* Tl₂PbBr₄ (space group C2/m, monoclinic): PET-MAD-S 1.6 (machine-learned potential) (remark: without LO-TO splitting) highest zone-center phonon 136 cm-1
* Mn4FePt3 (space group Pmmm): SevenNet-l3i5 (machine-learned potential) (remark: doubtful: it relaxed to a cell whose proportions differ from the given one's by over 8%; without LO-TO splitting) highest zone-center phonon 233 cm-1
* Li₄UO₅ (space group I4/m, tetragonal), +1.5% equibiaxial strain in (001): HSE06 (remark: without LO-TO splitting) highest zone-center phonon 744 cm-1
* FeAl₂B₂ (space group P4/mbm, tetragonal): SevenNet-0 (machine-learned potential) (remark: without LO-TO splitting) highest zone-center phonon 965 cm-1
* SbGaO2S (space group P4mm): MACE-MPA-0 (machine-learned potential) (remark: without LO-TO splitting) highest zone-center phonon 466 cm-1
* Zr₄Si₂CN (space group P3̄m1, trigonal): MACE-MPA-0 (machine-learned potential) (remark: without LO-TO splitting) highest zone-center phonon 460 cm-1
* Nb₃MoN₂ (space group P3m1, trigonal): PBEsol (remark: without LO-TO splitting) highest zone-center phonon 552 cm-1
* Lu2CrAlO6 (space group P4/mmm): CHGNet 0.3.0 (machine-learned potential) (remark: not the ground state; without LO-TO splitting) highest zone-center phonon 941 cm-1
* BaPtSi₃ (space group I4mm, tetragonal), -3% equibiaxial strain in (001): PET-OMAD-S (machine-learned potential) (remark: without LO-TO splitting) highest zone-center phonon 350 cm-1
* HfMnCoPt (space group Pmmm, orthorhombic): PBEsol (remark: without LO-TO splitting) highest zone-center phonon 257 cm-1
* Ca₂Fe₂Ge₂N (space group C2/m, monoclinic): MACE-MPA-0 (machine-learned potential) (remark: without LO-TO splitting) highest zone-center phonon 725 cm-1
* NaBaTiBiO₆ (space group F4̄3m, cubic): PBEsol (remark: without LO-TO splitting) highest zone-center phonon 763 cm-1